[PBEsol] NiSi2 in the amorphous state, liquid-quenched (remark: a learned potential made the glass): typical distance from Ni to the nearest Ni = 2.53 Å, typical distance from Ni to the nearest Si = 2.26 Å, typical distance from Si to the nearest Si = 2.40 Å
[PBEsol] NiAl (Pm-3m, cubic), Al randomly substituted for Ni, 11.8 defects per 100 lattice sites, i.e. 24% of the Ni sublattice (remark: a cell changed shape, which a film might not allow): typical distance from Ni to the nearest Ni = 2.78 Å, typical distance from Ni to the nearest Al = 2.44 Å, typical distance from Al to the nearest Al = 2.63 Å